Calculated properties

Within r2SCAN+D3(BJ), a (010) slab of Ga3AlN2P2 (space group No. 8) (3.5 Å slab) (remark: doubtful: it includes the strain energy of another functional's geometry) is found to have a surface energy γ of 0.8 J/m2.

A (100) slab of TiMo6 intermetallic (space group No. 12) (8.9 Å slab) was studied in DFT (PBE) (remark: doubtful: it includes the strain energy of another functional's geometry), where its surface energy γ equals 2.9 J/m2.